DFT results

formula & space group & case & method & remark & calculated maximum bandgap in the neighbourhood of the Fermi energy [eV] & calculated HOMO-LUMO gap [eV] \\
\hline
double perovskite Ba$_2$YbNbO$_6$ & - & - & hybrid DFT (HSE06) & 4f levels left out & 4.490 & 4.490 \\
Ga$_6$AlP$_5$As$_2$ & P1 & Si substitutional on Ga (site 5 of 6), 1 of 12 replaced & DFT-PBEsol & - & 1.045 & 0.000 \\